Within binary-encounter-Bethe (BEB) theory on Hartree-Fock orbitals with an ωB97M-V threshold, gaseous AsH(NMe2) (name: (dimethylamido)hydridoarsenic) (remark: not checked against measurements) is found to have a total ionisation cross section σ_ion for 8 eV electrons of 0.195 Å², a total ionisation cross section σ_ion for 10 eV electrons of 0.598 Å², a total ionisation cross section σ_ion for 12 eV electrons of 1.25 Å², a total ionisation cross section σ_ion for 15 eV electrons of 2.51 Å², a total ionisation cross section σ_ion for 20 eV electrons of 5.04 Å² and a total ionisation cross section σ_ion for 30 eV electrons of 8.75 Å².